First-principles data

rutile MgF2 (space group P4_2/mnm, tetragonal) | HSE06@PBE | theoretical bandgap energy 9.11 eV; vs lab value: band gap = 12.2 eV
Zn4HgTe5 (space group Imm2, orthorhombic), lattice parameters set to Cd4HgTe5 values | LDA (remark: doubtful: the gap is so narrow that the bands may be crossed or inverted) | theoretical bandgap energy 0.14 eV